{"formula": "amorphous In-Ga-Zn-O (In:Ga:Zn = 2:1:3)", "case": "In atom (bonded to 5 O; 3.23 Å from the defect) at an O vacancy holding one H (charge +1; as H on metal; the missing O was bonded to 2 In and 2 Zn; nearest metals In at 1.9 Å, Zn at 1.9 Å, In at 2.4 Å, Zn at 2.4 Å and Zn at 3.7 Å)", "xc": "DFT-r2SCAN", "remark": "such values missed their lab check, which had only other elements; a learned potential made the glass", "QCC C_Q for In-115 [MHz]": -262, "electric field gradient asymmetry parameter": 0.43}
{"formula": "amorphous In-Ga-Zn-O (In:Ga:Zn = 2:1:1)", "case": "In atom (with a share of the trapped electrons; neighbours O at 2.05, 2.12 and 2.16 Å; nearest metal Ga at 2.69 Å; 1.92 Å from the defect) at an O vacancy (charge 0; the missing O was bonded to 1 In, 1 Ga and 1 Zn; nearest metals Ga at 1.5 Å, In at 1.9 Å, Zn at 2.5 Å, Ga at 3.4 Å and Zn at 3.5 Å)", "xc": "DFT-r2SCAN", "remark": "such values missed their lab check, which had only other elements; a learned potential made the glass; the sign means little, as η is near 1", "QCC C_Q for In-115 [MHz]": 189, "electric field gradient asymmetry parameter": 0.97}
{"formula": "non-crystalline In-Zn oxide of metal composition In:Zn = 5:1", "case": "In atom (bonded to 6 O at 2.05 to 2.59 Å), defect-free, melt-quenched sample 1", "xc": "LAK on r²SCAN geometries", "remark": "such values missed their lab check, which had only other elements; a learned potential made the glass", "QCC C_Q for In-115 [MHz]": 249}
{"formula": "low-density amorphous structure of InGaZnO4 at 4.75 grams per cubic centimetre", "case": "In atom (bonded to 5 O; 3.74 Å from the defect) at interstitial H (charge -1; as H on metal; nearest metals Ga at 1.6 Å, Zn at 2.1 Å, Ga at 3.2 Å, Zn at 3.4 Å and In at 3.7 Å)", "xc": "DFT-r2SCAN", "remark": "such values missed their lab check, which had only other elements; a learned potential made the glass; usually not the lowest form at this charge; the sign means little, as η is near 1", "QCC C_Q for In-115 [MHz]": 321, "electric field gradient asymmetry parameter": 0.95}
{"formula": "amorphous In-Ga-Zn-O (In:Ga:Zn = 2:2:1)", "case": "In atom (bonded to 4 O at 2.01 to 2.15 Å), defect-free, melt-quenched sample 1", "xc": "HSE06 on r²SCAN geometries", "remark": "such values missed their lab check, which had only other elements; a learned potential made the glass", "QCC C_Q for In-115 [MHz]": -301}
{"formula": "non-crystalline In-Ga oxide of metal composition In:Ga = 3:1", "case": "In atom (neighbours O at 2.09, 2.15, 2.17, 2.24 and 2.39 Å; H at 1.82 Å; nearest metal In at 3.20 Å; 1.82 Å from the defect) at interstitial H (charge -1; as H on metal; nearest metals In at 1.8 Å, In at 1.9 Å, Ga at 2.8 Å, Ga at 3.0 Å and Ga at 3.7 Å)", "xc": "HSE06 on r²SCAN geometries", "remark": "such values missed their lab check, which had only other elements; a learned potential made the glass; usually not the lowest form at this charge", "QCC C_Q for In-115 [MHz]": 92, "electric field gradient asymmetry parameter": 0.29}
{"formula": "amorphous In-Ga oxide (In:Ga = 1:1)", "case": "In atom (bonded to 4 O; to 5 O without the defect; 2.51 Å from the defect) at an O vacancy holding one H (charge +1; as H on metal; the missing O was bonded to 4 In; nearest metals In at 2.2 Å, In at 2.3 Å, In at 2.4 Å, In at 2.5 Å and In at 3.7 Å)", "xc": "DFT-r2SCAN", "remark": "such values missed their lab check, which had only other elements; a learned potential made the glass", "QCC C_Q for In-115 [MHz]": 371, "electric field gradient asymmetry parameter": 0.47}
{"formula": "amorphous In-Ga-Zn-O (In:Ga:Zn = 5:1:6)", "case": "In atom (bonded to 5 O and 1 H; to 5 O without the defect; 2.13 Å from the defect) at an O vacancy holding two H (charge 0; as two H on metals; the missing O was bonded to 1 In, 1 Ga and 1 Zn; nearest metals Zn at 1.9 Å, Ga at 1.9 Å, In at 2.3 Å, Zn at 3.4 Å and Zn at 3.5 Å)", "xc": "HSE06 on r²SCAN geometries", "remark": "such values missed their lab check, which had only other elements; a learned potential made the glass", "QCC C_Q for In-115 [MHz]": -184}
{"formula": "a-In2O3", "case": "In atom (neighbours O at 2.06, 2.11, 2.14 and 2.17 Å; H at 1.88 Å; nearest metal In at 3.17 Å; 1.88 Å from the defect) at an O vacancy holding two H (charge +2; as one H on metal and a hydroxyl; the missing O was bonded to 4 In; nearest metals In at 2.1 Å, In at 2.5 Å, In at 2.8 Å, In at 2.9 Å and In at 3.5 Å)", "xc": "DFT-r2SCAN", "remark": "such values missed their lab check, which had only other elements; a learned potential made the glass", "QCC C_Q for In-115 [MHz]": 268, "electric field gradient asymmetry parameter": 0.75}
{"formula": "amorphous In-Ga-Zn-O (In:Ga:Zn = 10:1:1)", "case": "In atom (bonded to 6 O at 2.07 to 2.63 Å), defect-free, melt-quenched sample 3", "xc": "LAK on r²SCAN geometries", "remark": "such values missed their lab check, which had only other elements; a learned potential made the glass; the sign means little, as η is near 1", "QCC C_Q for In-115 [MHz]": -258}
{"formula": "amorphous In-Zn oxide (In:Zn = 2:1)", "case": "In atom (with a share of the trapped electrons; neighbours O at 2.09, 2.11 and 2.18 Å; nearest metal In at 3.06 Å; 2.81 Å from the defect) at interstitial H (charge -1; as a hydroxyl; nearest metals Zn at 2.5 Å, Zn at 2.6 Å, In at 2.6 Å, In at 2.6 Å and In at 2.8 Å)", "xc": "HSE06 on r²SCAN geometries", "remark": "such values missed their lab check, which had only other elements; a learned potential made the glass; it may ionize in a larger cell; metals trap two of the electrons, and in HSE06 such forms are almost never as stable as charge +1; includes a lasting rearrangement of the glass", "QCC C_Q for In-115 [MHz]": 176, "electric field gradient asymmetry parameter": 0.62}
{"formula": "non-crystalline In-Ga oxide of metal composition In:Ga = 2:1", "case": "In atom (bonded to 6 O; to 7 O without the defect; 3.93 Å from the defect) at interstitial H (charge +1; as a hydroxyl; nearest metals Ga at 2.5 Å, Ga at 2.6 Å, Ga at 2.6 Å, In at 2.8 Å and In at 2.9 Å)", "xc": "DFT-r2SCAN", "remark": "such values missed their lab check, which had only other elements; a learned potential made the glass", "QCC C_Q for In-115 [MHz]": -146, "electric field gradient asymmetry parameter": 0.87}
{"formula": "amorphous In-Ga-Zn-O (In:Ga:Zn = 2:1:2)", "case": "In atom (bonded to 6 O; 3.84 Å from the defect) at an O vacancy holding one H (charge +1; as H on metal; the missing O was bonded to 3 In and 1 Ga; nearest metals Ga at 1.9 Å, In at 2.2 Å, In at 2.4 Å, In at 2.5 Å and Ga at 3.4 Å)", "xc": "HSE06 on r²SCAN geometries", "remark": "such values missed their lab check, which had only other elements; a learned potential made the glass", "QCC C_Q for In-115 [MHz]": 209}
{"formula": "amorphous In-Ga-Zn oxide (In:Ga:Zn = 3:2:1)", "case": "In atom (bonded to 5 O; to 6 O without the defect; 2.85 Å from the defect) at interstitial H (charge +1; as a hydroxyl; nearest metals Zn at 2.4 Å, Ga at 2.5 Å, In at 2.6 Å, In at 2.9 Å and Ga at 3.0 Å)", "xc": "LAK on r²SCAN geometries", "remark": "such values missed their lab check, which had only other elements; a learned potential made the glass", "QCC C_Q for In-115 [MHz]": 189}
{"formula": "amorphous In-Ga-Zn oxide (In:Ga:Zn = 1:1:2)", "case": "In atom (with a share of the trapped electrons; neighbours O at 2.10, 2.15 and 2.23 Å; nearest metal Zn at 2.78 Å; 1.76 Å from the defect) at an O vacancy (charge 0; the missing O was bonded to 1 In and 2 Zn; nearest metals In at 1.8 Å, Zn at 1.8 Å, Zn at 2.2 Å, Zn at 2.8 Å and In at 3.4 Å)", "xc": "HSE06 on r²SCAN geometries", "remark": "such values missed their lab check, which had only other elements; a learned potential made the glass", "QCC C_Q for In-115 [MHz]": 297, "electric field gradient asymmetry parameter": 0.85}
{"formula": "amorphous In-Ga-Zn-O (In:Ga:Zn = 3:1:2)", "case": "In atom (bonded to 6 O; 3.39 Å from the defect) at interstitial H (charge -1; as H on metal; nearest metals In at 1.8 Å, In at 2.0 Å, In at 2.8 Å, In at 3.0 Å and In at 3.4 Å)", "xc": "HSE06 on r²SCAN geometries", "remark": "such values missed their lab check, which had only other elements; a learned potential made the glass; usually not the lowest form at this charge; includes a lasting rearrangement of the glass", "QCC C_Q for In-115 [MHz]": 217}